DFT results

amorphous SiO2 with 4.1 OH per nm², reaction O-[C6H12BO2]* + MoCl5 → O-MoCl4* + [C6H12BO2]Cl at a full inhibitor layer of pinacolborane (bound by HBpin + H* → BC6H12O2* + H2; 2.8 per nm²), 1.45 nm² cell by rev-vdW-DF2//r2SCAN+rVV10 (remark: not checked against measurements; one patch of a glass that a learned potential made; the reference layer relaxed to a lower form; the slab has a lower form) -> transition-state energy referenced to the reactants at infinite separation 1.60 eV, transition-state energy relative to the adsorbed state 2.18 eV, reaction energy to the adsorbed products, relative to the separated reactants 0.95 eV, reaction energy between isolated reactants and isolated products 0.59 eV
bare W(110), reaction HfCl4 → HfCl3* + Cl* at a full inhibitor layer of C6H6 (bound by C6H6 → C6H5* + ½ H2; 2.7 per nm²), 1.48 nm² cell by rev-vdW-DF2//r2SCAN+rVV10 (remark: not checked against measurements; from a constrained structure, not a true saddle; the top may be a constrained point on the way into the layer) -> transition-state energy referenced to the reactants at infinite separation -0.33 eV, ΔETS = ETS(with inhibitor) − ETS(without inhibitor), best site on each surface 2.29 eV